DFT results

an O vacancy near the interface of nitrided SiO2 on the polar faces of 4H-SiC (0.4 Å into the amorphous SiO2 from interface 1, the Si face, (0001), of 4H-SiC against nitrided SiO2, total charge 0, reaction: Si-Si + NH3 → Si-NH2 + H-Si) was studied in RPBE (remark: one path at one site in one model; an end point may not be fully relaxed; may include a change elsewhere in the stack; the path dips below its start; not checked against measurements), where its energy of the initial state with respect to the neutral site plus free NH3 equals 0.62 eV.